DFT results

At the phonons alone in r2SCAN, at 300 K level, CrB-type TiB shows a mean free path of electrons at 300 K in r2SCAN of 7.4 nm.
At the phonons alone in r2SCAN, at 300 K level, LaThBeSi3 (space group C2221) shows a mean free path of electrons at 300 K in r2SCAN of 6.9 nm.